LaSi2TaO8 [#119] by DFT (PBEsol) (remark: doubtful) → mean lattice thermal conductivity at 300 K 4.209 W/(m K), lattice thermal conductivity across the c axis at 300 K 4.065 W/(m K), lattice thermal conductivity along the c axis at 300 K 4.496 W/(m K), mean lattice thermal conductivity at 300 K with a single isotope of each element 4.213 W/(m K)